Calculated properties

SnZn$_{2}$SiP$_{4}$ in I$\bar{4}$
functional: BLYP
mean atomic volume: 22.8 Å³/atom

ordered MgS$_{0.25}$Te$_{0.75}$ in Pmn2$_{1}$
functional: r²SCAN
E$_{form}$: -1.20 eV/atom

Zn$_{2}$IrY$_{3}$ in P4/mmm
functional: WC
calculated band gap E$_{g}$: 0.00 eV

Pb3Cl3I2Br in R3
functional: GLLB-SC
electron band mass: 0.49 m_e

SnCsFBr$_{2}$ in P2$_{1}$/m, 6 GPa
functional: HSE03+SOC
remark: without LO-TO splitting
highest phonon wavenumber at q = 0 (without LO–TO splitting): 452 1/cm

Cu$_{2}$LaMgP$_{2}$ in P$\bar{3}$m1
functional: N12
remark: doubtful: it relaxed to a cell whose proportions differ from the given one's by over 8%
E$_{form}$: -0.74 eV/atom

ordered Rb$_{0.8}$K$_{0.2}$H in R$\bar{3}$m, biaxial ε$_{∥}$ = -3%, (0001) plane
functional: r²SCAN
mean atomic volume: 25.1 Å³/atom

ZnCdN12 in P1
functional: GGA-PBEsol
electron band mass: 1.16 m_e

InGa$_{4}$AsBi$_{4}$ in R3m
functional: GGA-PBEsol
incompressibility: 43 GPa

elemental tantalum in Im$\bar{3}$m, +6.75% [110]/[001] shear strain
functional: PET-MAD-S 1.6 (machine-learned potential)
ΔE vs. the undeformed cell: 12.36 meV atom⁻¹
tangential stress: 3.455 GPa

ScHf$_{2}$N in P6$_{3}$/mmc
functional: MS1
mean atomic volume: 17.6 Å³/atom

Mo$_{4}$CoNb$_{3}$ in P4/mmm
functional: HISS
calculated band gap E$_{g}$: 0.00 eV